{"compound": "KErO2", "space_group": "R-3m, rhombohedral", "system": "oxygen-site vacancy, under the most favorable growth conditions for the defect", "method": "r²SCAN with HSE06 band edges", "remark": "further charges may be stable", "defect formation energy at mid-gap [eV]": 1.10}
{"compound": "TmAgSe2", "space_group": "P212121, orthorhombic", "system": "interstitial selenium, under the most favorable growth conditions for the defect", "method": "r²SCAN with HSE06 band edges", "defect formation energy at mid-gap [eV]": 0.96}
{"compound": "Zr3O3N2", "space_group": "Cmcm", "system": "F on O's site, site 8f at 0 0.04 0.12, in the growth that favours it most", "method": "r²SCAN with HSE06 band edges", "remark": "further charges may be stable", "defect formation energy at mid-gap [eV]": -0.30}
{"compound": "MgZrN2", "space_group": "I41/amd", "system": "interstitial N, in the growth that favours it most", "method": "r²SCAN with HSE06 band edges", "remark": "further charges may be stable", "defect formation energy at mid-gap [eV]": 4.20}